Formula  Space group  Case  Theory  Result
Ti2Te  I4/mmm  neutral Te vacancy, 27-atom cell  r²SCAN+SOC  average DOS within approximately ±0.4 eV of the Fermi level 1.013 states/eV per atom
Ti2NbZn  I4/mmm  -  GGA-PBEsol  average DOS within approximately ±0.4 eV of the Fermi level 1.027 states/eV per atom
V2Pd  P4/nmm  -  HSE  average DOS within approximately ±0.4 eV of the Fermi level 0.621 states/eV per atom
Ge5Si  P21  -  PET-OMAD-S (machine-learned potential)  K0 58 GPa